Calculations on a free-standing (0001) film of 6 cation layers cut from hexagonal (P-3m1) La2O3 (indexed on a 3.9 × 3.9 × 6.1 Å cell, 2×2 cell, bare) with r2SCAN+rVV10 (remark: the same calculation in HSE06 missed its lab check; the k-mesh can miss a band edge) yield an ionisation energy I from bulk E<sub>v</sub> (mean of top and bottom faces) of 5.68 eV. Calculations on an isolated slab with 6 metal-atom layers built from bulk P21/c ZrO<sub>2</sub> in the (001) orientation (2×1, bare, 1 Sr for Zr and 1 O vacancy per cell (54 Å²), dopants in the cation layer just beneath the outermost one) with r2SCAN+rVV10 (remark: not checked against measurements; the k-mesh can miss a band edge) yield an ionization energy of the surface near the dopants of 7.09 eV, an ionization potential on the side away from the dopants of 8.11 eV, an electron affinity (E<sub>vac</sub> − E<sub>C</sub>), near-dopant face of 2.87 eV, a depth of the conduction band minimum below the vacuum level of the far face of 3.89 eV and a computed E<sub>g</sub> (counting any surface states) of 4.2 eV. Calculations on a free-standing (001) slab of antipolar orthorhombic (Pbca) ZrO<sub>2</sub> with 6 cation layers (indexed on a 10.1 × 5.3 × 5.1 Å cell, clean surfaces, 1 Ge substituting for Zr per 53 Å² cell, dopants in the surface cation layer) with r2SCAN+rVV10 (remark: not checked against measurements; the k-mesh can miss a band edge) yield an ionization energy of the surface near the dopants of 7.27 eV, an ionization potential on the side away from the dopants of 6.98 eV, an electron affinity (E<sub>vac</sub> − E<sub>C</sub>), near-dopant face of 3.40 eV, a depth of the conduction band minimum below the vacuum level of the far face of 3.10 eV and a computed E<sub>g</sub> (counting any surface states) of 3.9 eV. With one-shot HSE06 on r2SCAN+rVV10 orbitals and geometries, we obtain for a (001)-cut slab of alpha-PbO<sub>2</sub>-type GeO<sub>2</sub> (Pbcn) with 8 cationic layers and vacuum on both sides (pristine surface, indexed using lattice parameters 4.3, 5.3 and 4.8 Å) (remark: this method missed its lab check; the k-mesh can miss a band edge) an ionisation energy I from bulk E<sub>v</sub> (mean of top and bottom faces) of 9.93 eV. Calculations on a free-standing (001) slab of polar orthorhombic (Pca21) Hf<sub>0.5</sub>Zr<sub>0.5</sub>O<sub>2</sub> with 6 cation layers (polar axis c, Hf and Zr in alternate planes, 1×2 cell, with 2 × (OH⁻ added on the positive face and H⁺ added on the negative face), doped with 1 La for Hf and 1 F for O per 53 Å² cell, dopants in the middle layers) with r2SCAN+rVV10 (remark: not checked against measurements; includes a lasting rearrangement of the host; sensitive to the arrangement of H; the k-mesh can miss a band edge) yield an ionization energy at the positive polar face of 6.80 eV, an IP on the negative side of the polarization of 5.49 eV, an electron affinity (EA) on the face with positive polarisation charge of 3.06 eV, an EA of the negatively polarized surface of 1.75 eV and a computed E<sub>g</sub> (counting any surface states) of 3.7 eV. With r2SCAN+rVV10, we obtain for an unsupported 8-cation-layer HfO<sub>2</sub> (112) slab cleaved from the tetragonal P42/nmc phase (planes indexed using lattice constants 3.6, 3.6, 5.2 Å, after adsorption of 1 H<sub>2</sub>O on each face of the 36 Å² cell) (remark: the same calculation in HSE06 missed its lab check; it may have no barrier to the lower form; sensitive to the arrangement of H; only metastable; the k-mesh can miss a band edge) an ionisation energy I from bulk E<sub>v</sub> (mean of top and bottom faces) of 7.83 eV. Calculations on a free-standing (001) film of 6 cation layers cut from tetragonal (P42/nmc) Hf0.5Zr0.5O2 (indexed on a 3.6 × 3.6 × 5.2 Å cell, Hf and Zr in alternate planes, with 4 H2O taken up on each face per 26 Å² cell) with HSE06 on r2SCAN+rVV10 geometries (remark: not checked against measurements; it may have no barrier to the lower form; some molecules are loosely bound and turn easily; sensitive to the arrangement of H; only metastable; the k-mesh can miss a band edge) yield an ionisation potential referenced to the higher of the two faces' vacuum levels of 8.25 eV, an IP (surface with the lower vacuum level) of 8.16 eV, a higher-vacuum-level-side electron affinity of 2.32 eV and an electron affinity (E<sub>vac</sub> − E<sub>C</sub>), lower-E<sub>vac</sub> surface of 2.23 eV. Calculations on a free-standing (-111) film of 6 cation layers cut from monoclinic (P21/c) Hf0.5Zr0.5O2 (Hf and Zr in alternate planes, bare, doped with 2 In for Hf and 1 O vacancy per 44 Å² cell, dopants in the middle layers) with one-shot HSE06 on r2SCAN+rVV10 orbitals and geometries (remark: not checked against measurements; the k-mesh can miss a band edge) yield an ionisation potential referenced to the higher of the two faces' vacuum levels of 7.62 eV, an IP (surface with the lower vacuum level) of 7.50 eV, a higher-vacuum-level-side electron affinity of 3.22 eV, an electron affinity (E<sub>vac</sub> − E<sub>C</sub>), lower-E<sub>vac</sub> surface of 3.11 eV and a computed E<sub>g</sub> (counting any surface states) of 4.4 eV. With r2SCAN+rVV10, we obtain for a (0001) slab in vacuum with 7 cation layers cleaved from bulk wurtzite AlN (space group P6_3mc) (2×2 periodicity with 3 × (OH⁻ on the positive-polarization face + H⁺ on the negative-polarization face), Y_Al doping of 1 per 33 Å² cell in the outermost cation layer at the negative-polarization face) (remark: not checked against measurements; includes a lasting rearrangement of the host; sensitive to the arrangement of H; the k-mesh can miss a band edge) an ionization energy at the positive polar face of 5.37 eV, an IP on the negative side of the polarization of 1.51 eV, an electron affinity (EA) on the face with positive polarisation charge of 4.96 eV, an EA of the negatively polarized surface of 1.09 eV and a computed E<sub>g</sub> (counting any surface states) of 0.4 eV. Calculations on a free-standing (111) slab of polar orthorhombic (Pca21) ZrO<sub>2</sub> with 6 cation layers (polar axis c, with 1 × (OH⁻ added on the positive face and H⁺ added on the negative face), doped with 1 La for Zr and 1 interstitial H per 46 Å² cell, dopants in the outermost cation layer at the polarization's negative face) with one-shot HSE06 on r2SCAN+rVV10 orbitals and geometries (remark: not checked against measurements; sensitive to the arrangement of H; the k-mesh can miss a band edge) yield an ionization energy at the positive polar face of 7.30 eV, an IP on the negative side of the polarization of 5.86 eV, an electron affinity (EA) on the face with positive polarisation charge of 2.13 eV, an EA of the negatively polarized surface of 0.69 eV and a computed E<sub>g</sub> (counting any surface states) of 5.2 eV. With one-shot HSE06 on r2SCAN+rVV10 orbitals and geometries, we obtain for a free-standing (100) slab of polar orthorhombic (Pca21) ZrO<sub>2</sub> with 6 cation layers (c-polar, clean 1×2 slab cell, 1 Sn substituting Zr per 51 Å² cell, dopants in the top cation layer) (remark: not checked against measurements; the doped film is only metastable; the k-mesh can miss a band edge) an ionization energy of the surface near the dopants of 8.25 eV, an ionization potential on the side away from the dopants of 8.35 eV, an electron affinity (E<sub>vac</sub> − E<sub>C</sub>), near-dopant face of 3.69 eV, a depth of the conduction band minimum below the vacuum level of the far face of 3.79 eV and a computed E<sub>g</sub> (counting any surface states) of 4.5 eV. With r2SCAN+rVV10, we obtain for a free-standing (010) slab of antipolar orthorhombic (Pbca) ZrO<sub>2</sub> with 6 cation layers (planes indexed using lattice constants 10.1, 5.3, 5.1 Å, after adsorption of 2 HF on each face of the 51 Å² cell) (remark: not checked against measurements; sensitive to the arrangement of H; the k-mesh can miss a band edge) a VBM depth below the mean vacuum level of the two faces of 7.69 eV, an electron affinity averaged over both surfaces of 3.42 eV and a computed E<sub>g</sub> (counting any surface states) of 4.3 eV. Calculations on a free-standing (100) slab of polar orthorhombic (Pca21) Hf<sub>0.5</sub>Zr<sub>0.5</sub>O<sub>2</sub> with 6 cation layers (polarization along c, layer-ordered Hf/Zr, 1×2 surface cell, clean faces, 1 Zn on Hf sites and 1 O vacancy per 51 Å², dopants in the surface cation layer on the side whose vacuum level was lower in the undoped film) with one-shot HSE06 on r2SCAN+rVV10 orbitals and geometries (remark: not checked against measurements; the k-mesh can miss a band edge) yield an ionisation potential at the surface with the higher vacuum level before doping of 8.36 eV, an ionization potential, face with the lower vacuum level before doping of 8.17 eV, an EA of the face with the higher vacuum level before doping of 3.03 eV, an E<sub>A</sub> at the face with the lower vacuum level prior to doping of 2.84 eV and a computed E<sub>g</sub> (counting any surface states) of 5.3 eV. With r2SCAN+rVV10, we obtain for an isolated slab with 6 metal-atom layers built from bulk P21/c ZrO<sub>2</sub> in the (-111) orientation (2×1 cell, bare, 1 Si_Zr per 89 Å² cell, dopants in the middle layers) (remark: not checked against measurements; the k-mesh can miss a band edge) an ionisation potential referenced to the higher of the two faces' vacuum levels of 6.86 eV, an IP (surface with the lower vacuum level) of 6.67 eV, a higher-vacuum-level-side electron affinity of 3.09 eV, an electron affinity (E<sub>vac</sub> − E<sub>C</sub>), lower-E<sub>vac</sub> surface of 2.89 eV and a computed E<sub>g</sub> (counting any surface states) of 3.8 eV.